DFT results

zinc-blende aluminum monophosphide [F-43m, #216] by r²SCAN => orientationally averaged effective hole mass (harmonic average) 0.363 m_e
BaSr2MgSb2O [I4mm, #107] by v2-sregTM (remark: doubtful) => orientationally averaged effective hole mass (harmonic average) 0.408 m_e